First-principles data

* α-cristobalite SiO2(101) slab bearing 4.9 single silanols (≡Si-OH) per square nanometer of surface, band of the torsion of OH bonded to Si (mixed with the C-O stretch of O bonded to Al and C; Al-O stretch of O bonded to Al and C; the higher in wavenumber of 2 such; one mode per cell) at the reacting site after the step O-SiMe3* + AlMe2(OiPr) → O-AlMe(OiPr)* + SiMe4 (earlier: SiMe3(NMe2) binds at O-H and loses NMe2 as HNMe2), 1.6 nm² surface cell: r²SCAN+rVV10 (remark: not checked against measurements; the product may have lower forms) infrared intensity per cell for polarization perpendicular to the surface 85 km/mol